compound, case, method, remark, result
"Ge(100)-(2×1) with two H atoms per dimer, one at each end", "surface Ge atom (bonded to 3 Ge, and to Mo of the adsorbate; level with the adsorbate-free surface's top heavy atom) beside the adsorbed product of the step Ge-H* + MoO2Cl2 → Ge-MoO2Cl* + HCl, θ = 0.78 nm⁻²", HSE06 ΔSCF on r²SCAN+rVV10 geometries, "its lab check passed, but had no case like this; a 3p hole stands in for the 3d one; the product may have lower forms", "core-level Ge 3d5/2 binding energy (from the vacuum level of the adsorbate-free surface, calibrated to one measured line) 33.72 eV; core-level Ge 3d5/2 binding-energy shift (relative to the substrate's own line) 0.02 eV"
"OH/H-terminated Si₀.₅Ge₀.₅(100) (OH on Si and H on Ge of each dimer, alternating sides along the row)", "surface Ge atom (bonded to H, 2 Ge and Si; 1.5 Å below the surface's top heavy atom)", r²SCAN ΔSCF on r²SCAN+rVV10 geometries, one random arrangement of the alloy; a 3p hole stands in for the 3d one, "core-level Ge 3d5/2 binding energy (from the vacuum level, calibrated to one measured line) 33.49 eV; core-level Ge 3d5/2 binding-energy shift (relative to the substrate's own line) 0.17 eV; initial-state part of the Ge 3d5/2 shift (relative to the substrate's own line) 0.00 eV; final-state (screening) part of the Ge 3d5/2 shift (relative to the substrate's own line) 0.17 eV"